Computed values

compound & space group & case & theory & remark & result \\
\hline
Ga2AsBi & R3m & (11-20) surface, 6.4 Å film & DFT-PBEsol & - & electron work function 4.59 eV \\
ScGe2SbSe5 & P3m1 & sheet, 1 layer & rev-vdW-DF2 & doubtful & VBM depth below vacuum 5.11 eV \\
InGaPAs & No. 160 & neutral V$_\text{As}$, 28-atom supercell, +1.5% in-plane biaxial strain, (0001)-oriented in the ordered crystal's frame, pure-element reservoirs & DFT-PBEsol & doubtful: it includes the strain energy of another functional's geometry & defect formation energy 1.73 eV \\
(010)-oriented Al$_{5}$InN$_{6}$ surface & No. 12 & 8.9 Å thick film & DFT-r2SCAN & - & electron affinity (EA) 4.01 eV \\